{"formula": "amorphous mixed oxide of indium, gallium and zinc in the atomic proportions 2:1:1", "case": "O atom (bonded to 3 In and 1 Zn; 2.94 Å from the defect) at an O vacancy with one H 2.6 Å away (charge -1; as H on metal; the missing O was bonded to 1 In, 1 Ga and 2 Zn; the metals nearest to the vacant site are Ga at 1.6 Å, In at 1.7 Å, Zn at 2.2 Å, Zn at 2.3 Å and Zn at 3.6 Å)", "xc": "HSE06 on r2SCAN geometries", "remark": "such values missed their lab check; a learned potential made the glass; metals trap two of the electrons, and in HSE06 such forms are almost never as stable as charge +1", "C_Q (e²qQ/h) of ¹⁷O [MHz]": -2.37}
{"formula": "La-substituted polar orthorhombic ZrO₂ with La on 6.25% of cation sites and 1.56% of the O sites vacant to compensate it", "case": "film orientation (111), biaxial strain 0%, one Zr₃₀La₂O₆₃ SQS, switching path: uniform, via tetragonal", "xc": "r2SCAN+rVV10", "cell volume per cation at the saddle point [Å3]": 34.63, "theoretical energy band gap (at the transition state) [eV]": 3.85}
{"formula": "an N dangling bond (backed by two Si) with added H near the interface of Si3N4 on Si(001)", "case": "3.1 Å into the amorphous Si3N4 from interface 1", "xc": "DFT (r2SCAN)", "remark": "one site in one model; this method missed its lab check", "equilibrium N-H bond length, charge state 0 [Å]": 1.019, "harmonic N-H stretch wavenumber, charge state 0 [cm⁻¹]": 3442, "anharmonic N–H stretch-mode frequency at charge state 0 [cm⁻¹]": 3284, "harmonic N-D bond-stretching wavenumber, charge state q = 0 [cm⁻¹]": 2515, "anharmonic N-D stretch wavenumber at charge state 0 [cm⁻¹]": 2430}
{"formula": "slab model of the tetragonal HfO₂ (101) surface (P42/nmc, free-standing, 5 cation layers)", "case": "Miller indices refer to a 3.6 × 3.6 × 5.2 Å cell, 4 O per 45 Å² cell on each surface replaced by 2 F each", "xc": "r2SCAN+rVV10", "remark": "not checked against measurements; it may have no barrier to the lower form; only metastable", "cation interlayer relaxation Δd_1,2 vs. bulk (counted from the surface inward, top and bottom averaged) [%]": 5.2, "cation interlayer relaxation Δd_2,3 vs. bulk (counted from the surface inward, top and bottom averaged) [%]": 1.3}
{"formula": "single In atom on freestanding monolayer 1H-MoS₂ with a top-and-bottom S pair both substituted by O", "xc": "r2SCAN+rVV10", "remark": "this method missed its lab check", "adsorption energy at the most stable site, relative to the isolated atom (positive = bound) [eV]": 1.85, "transition-state energy relative to the isolated atom, for passage through the sheet [eV]": 4.77, "relative energy of the deepest site (zero: In atom in its bulk) [eV]": 0.79, "ΔETS for passing through the sheet (ref. bulk In) [eV]": 7.41, "lowest-energy-site energy with respect to an adatom on the pristine monolayer [eV]": -0.45, "saddle-point energy for permeation through the sheet, relative to an adatom on the pristine sheet [eV]": 6.17}
{"formula": "clean NiSi(010) (Pnma setting, b the shortest axis)", "case": "C atom (bonded to 2 H, N and C; one of 4 alike) of intact adsorbed Hf(NEtMe)4, at a coverage of 0.44/nm²", "xc": "PBEsol ΔSCF on r2SCAN+rVV10 geometries", "remark": "not checked against measurements; the thin slab distorts; the surface is metastable, as it has a lower form; the hole is probably overscreened in this small cell; a charge-transfer final state, so the main line may lie higher", "core-level C 1s binding-energy shift (relative to C bonded to 2 H, N and C in gaseous Hf(NEtMe)4, after adding the adsorbate-free surface's work function) [eV]": 0.28}
{"formula": "an As dangling bond (backed by one As, one Ga and one In) with added OH near the interface of Al2O3 on As-terminated In0.5Ga0.5As(001)", "case": "1.3 Å into the In0.5Ga0.5As from interface 2, the lower As-terminated (001) face of In0.5Ga0.5As against Al2O3", "xc": "hybrid DFT (HSE06)", "remark": "one site in one model; the passivant doesn't stay bonded at the defect; the defect moves or rebonds away from this site; its depth differs with its charge", "total spin moment in charge state -2 [Bohr magnetons]": 0.00}
{"formula": "cluster of 2 Re atoms on α-cristobalite SiO₂(101) terminated by 2.4 OSi(CH3)3 and 2.4 OH groups per square nanometer", "case": "most stable three-dimensional or standing geometry", "xc": "r2SCAN+rVV10", "remark": "may include a change of the surface itself; an atom lies within the surface", "minimum Re-Re interatomic distance in the cluster [Å]": 2.07, "shortest distance to a surface O atom [Å]": 2.21, "overall charge state of the cluster from Bader charge analysis [e]": 0.14, "Hirshfeld net spin population N↑ − N↓ of the cluster [Bohr magnetons]": 1.9, "cluster–support adhesion energy, E_adh (gas-phase cluster fixed in the adsorbed geometry as reference, positive for binding) [eV]": 1.34}
{"formula": "4H-SiC", "sg": "P6₃mc", "case": "Si-site Mg next to C-site B, on the quasi-cubic site of C and the quasi-cubic site of Si, net spin 1 μB at charge -2 and 0 μB at charge -3", "xc": "DFT (r2SCAN)", "remark": "the pair isn't bound at some charges; one charge would lose its carrier to a band", "total mass-weighted distortion ΔQ (-2/-3) [amu^½ Å]": 0.69, "maximum displacement of any atom between the q = -2 and q = -3 geometries [Å]": 0.05}
{"formula": "GaAs", "case": "interstitial H atom next to Ga-site B, charge +1, Cs symmetry, atom: the defect's B, with 4 As as neighbours", "xc": "DFT (r2SCAN)", "remark": "the structure may be metastable in r2SCAN", "Einstein frequency along the stiffest axis (all other atoms fixed) [cm⁻¹]": 511, "ν̃_E (intermediate-stiffness axis, all other atoms fixed) [cm⁻¹]": 503, "ν̃_E (softest axis, all other atoms fixed) [cm⁻¹]": 477}
{"formula": "clean Mo(110) + 3.6 N/nm²", "case": "recoil ejection of MoN from the surface, kick along the outward normal to the group MoN as a whole with ligands that it shared with its neighbours, which has 10 Mo-Mo and 2 N-Mo bonds to the surface and whose Mo lies 1.08 Å below the highest atom, 0.84 nm² cell at 0 K", "xc": "DFT (r2SCAN)", "remark": "this method missed its lab check on differences between elements' cohesive energies", "frozen-geometry removal energy E_rem of neutral MoN [eV]": 10.87}
{"formula": "beta-Ga₂O₃", "case": "Ga self-interstitial next to O-site N, charge +1, spin 1/2, on the O site with 3 Ga at a mean 1.87 Å, about Cs symmetry, nucleus: Ga with 3 O at 1.85 to 1.95 Å, 1 N at 1.96 Å and 1 Ga at 2.52 Å, part of the defect and with the most spin", "xc": "r2SCAN on HSE06 geometries", "remark": "this charge is never the stable one; the isotropic part lacks core polarization; in a test radical the isotropic part was over 25% off the all-electron value", "A_iso(⁶⁹Ga) [MHz]": 1741, "⁶⁹Ga anisotropic hyperfine parameter b (A∥ = a + 2b) [MHz]": 59.5}
{"formula": "Sr-substituted polar orthorhombic ZrO₂ with Sr on 6.25% of cation sites and 3.12% of the O sites vacant to compensate it", "case": "in-plane lattice fixed to the polar phase's (111) plane at -2% biaxial strain, most stable orientation of this phase, one Zr₃₀Sr₂O₆₂ special quasirandom structure", "xc": "HSE06 on r2SCAN+rVV10 geometries", "remark": "not checked against measurements", "ΔE relative to the polar Pca2_1 film [meV per formula unit]": 0.0}
{"formula": "amorphous mixed oxide of indium, gallium and zinc in the atomic proportions 2:1:3", "case": "H atom (neighbours Zn at 1.66 Å (which has 3 O), Zn at 1.69 Å (4 O); nearest O at 2.54 and 2.79 Å) at interstitial H (charge -1; as H on metal; nearest metals Zn at 1.7 Å, Zn at 1.7 Å, Zn at 2.6 Å, Zn at 2.7 Å and Zn at 3.0 Å)", "xc": "DFT (r2SCAN)", "remark": "such values missed their lab check, which had only other elements; a learned potential made the glass; usually not the lowest form at this charge; includes a lasting rearrangement of the glass", "²H NMR quadrupolar coupling parameter C_Q [MHz]": 0.057, "asymmetry parameter η of the electric field gradient tensor": 0.59}
{"formula": "TS2 for aqueous cleavage of the Si-Si bond of Si(OH)₃-SiH₂F (silicon cluster model) by HF₂⁻", "case": "3 further explicit waters, etchant at 1 mol/L, associative path; at this point: Si-Si breaks", "xc": "B3LYP-D4/C-PCM", "Si–Si distance to the leaving group [Å]": 3.145, "magnitude of the unstable-mode frequency [cm⁻¹]": 125}
{"formula": "Ge", "case": "P–vacancy pair (E center), at the measured lattice, charge 0, spin 1/2, about Cs symmetry, nucleus: P with 3 Ge at 2.38 Å, part of the defect, 3.75 Å from the atom with the most spin", "xc": "hybrid DFT (HSE06)", "remark": "probably depends on the cell's size; sensitive to the k-mesh; rough, as it's sensitive to the k-mesh; the isotropic part lacks core polarization", "smallest-magnitude principal value of the ³¹P hyperfine tensor [MHz]": 1.27, "median-magnitude eigenvalue of A(³¹P) [MHz]": 1.48, "³¹P A-tensor principal component of greatest magnitude [MHz]": 2.56}